First-principles data

Task: estimate the GGA-PBE result for a neutral Ga vacancy in Hf5Ga3 [P63/mcm] (32-atom cell).
Answer: avg. 1NN radial relaxation around the defect (+ outward, − inward) -0.018 Å and greatest distance moved by any host atom 0.130 Å

Q: What does PBE+D3(BJ) give for a sheet of NbWS4 [Pmmn] (2 layers)?
A: The density of states N(E) averaged over approximately E$_F$ ± 0.2 eV is 0.456 states/eV per atom.